Al<sub>3</sub>B<sub>2</sub>P<sub>3</sub>As<sub>2</sub> (space group R3m); BLYP; computed band gap 0.80 eV
MnFeAuC (space group P2/m); HSE; computed band gap 0.00 eV
TaAlPt<sub>3</sub> (space group Cmcm); SevenNet-0 (machine-learned potential) (remark: without LO-TO splitting); highest zone-center phonon frequency 260 cm-1
Ca<sub>2</sub>HgO<sub>2</sub>Cl<sub>2</sub> (space group C2/m); r²SCAN; static dielectric constant 6.9
InGa<sub>3</sub>Al<sub>3</sub>P<sub>7</sub> (space group R3m); GGA-PBEsol; formation energy -0.43 eV/atom
CaIn2Se4 (space group Fd-3m); PET-OMat-S (machine-learned potential); lowest optical phonon at the zone centre (negative if imaginary) 37.25 cm⁻¹; mean lattice thermal conductivity at 300 K 1.216 W/(m K); mean lattice thermal conductivity at 300 K with a single isotope of each element 1.218 W/(m K)
Sr<sub>2</sub>CaS<sub>3</sub> (space group P-3m1); HSE; computed band gap 3.42 eV
Mg<sub>2</sub>H<sub>2</sub>O<sub>3</sub> (space group P-3m1), -3% uniaxial strain parallel to [11-20]; r²SCAN+D3(BJ)-ATM; energy relative to the unstrained cell 5.090 meV/atom; uniaxial stress, positive in tension -6.642 GPa
ZnGa<sub>2</sub>Te<sub>4</sub> (zinc gallium telluride) (space group P-42m); LAK; computed smallest direct gap 1.062 eV; vs measured: ZnGa2Te4 (defect chalcopyrite, I-4): band gap = 1.35 eV (298 K, structure assignment uncertain)
MoW<sub>2</sub>N<sub>6</sub> (space group C222), pressurized to 1.5 GPa; r²SCAN; volume 20.4 Å³/atom
Cs2PbCl2At2 (space group I4/mmm), at 1.5 GPa; r²SCAN; volume 42.0 Å³/atom
ZrAuCu<sub>4</sub> (space group F-43m); OFR2; volume 13.6 Å³/atom